Calculations on MoCpN(CO) adsorbed on Mo(110) precovered with 10.7 O per nm² (1.12 nm² cell) with rev-vdW-DF2 (remark: the layer rearranges into a higher form than its reference, and a lower one may exist; the layer has a lower arrangement that the search missed) yield an intramolecular C–O bond length of the adsorbed species of 1.32 Å and an intramolecular Mo–N bond length of the adsorbed species of 1.91 Å.